Calculated properties

When In_Ge in kesterite Cu2ZnGeTe4 (1/5 substitution) is calculated with vdW-DF3-opt1 (remark: doubtful: it includes the strain energy of another functional's geometry), the substitution energy is -0.61 eV.
We ran mBEEF on Ag_Bi in GeBi2Te4 (R-3m) (1/8 substitution) (remark: doubtful: it includes the strain energy of another functional's geometry) and found that its substitution energy is 1.22 eV.
We ran DFT (PBEsol) on Cu2ZnSnSe3Te (Cm) and found that its density of states within about 0.4 eV of the Fermi level is 0.157 states/eV per atom.
We ran r2SCAN meta-GGA on ScAu2Si (Cmcm) and found that its energy of formation is -0.61 eV/atom.
We ran TASK on the (010) Hf3Rh2PdGaAl2 surface (Amm2) (12.4 Å thick film) and found that its density of states within about 0.2 eV of the Fermi level is 0.523 states/eV per atom.
We ran r2SCAN meta-GGA on Sr2CuO2F2 (Fmmm) and found that its density of states within about 0.4 eV of the Fermi level is 0.106 states/eV per atom.
When InBr3 (indium(III) bromide) (C2/m) is calculated with DD-r2SCANH, the theoretical band gap is 4.92 eV.
We ran DFT (PBEsol) on S_Cl in a sheet of ordered In0.5Al0.5Cl3 (1/24 substitution) and found that its ionization energy is 7.46 eV.
We ran r2SCAN meta-GGA on Y3BiTe2 (C2/m) and found that its shortest distance between two atoms is 3.103 Å.
When O_C in Si3C (P-6m2) (1/8 substitution) is calculated with r2SCAN meta-GGA, the density of states within about 0.4 eV of the Fermi level is 0.090 states/eV per atom.
We ran PBE0 on Bi_Sn in cubic antiperovskite Ca3SnO (12.5% Bi doping) and found that its net spin moment of the cell is 3 μB and its largest spin moment on one atom is 0.061 μB.
We ran DFT (PBEsol) on the (100) Mg2V3O8 surface (C2/m) (9.8 Å thick film) and found that its largest spin moment on one atom is 0.776 μB.
We ran r2SCAN meta-GGA on a neutral P-on-As antisite in GaAl5P5As (P3m1) (48-atom cell) and found that its mean outward shift of the defect site's first shell of neighbours is -0.053 Å and its largest shift of a host atom is 0.063 Å.
When a neutral Ir interstitial in BaIrPdIn2 (P4/nmm) (30-atom cell) is calculated with rev-vdW-DF2, the density of states within about 0.4 eV of the Fermi level is 0.544 states/eV per atom.
When a (100) film of MgHfZn (about 8 Å thick, with In for the outermost Mg) is calculated with HSE06 hybrid DFT, the theoretical band gap is 0.00 eV.
We ran HSE06 hybrid DFT on MgAgCu2 (I-4m2) and found that its density of states within about 0.2 eV of the Fermi level is 0.241 states/eV per atom and its mean Fermi velocity is 14.25 10⁵ m/s.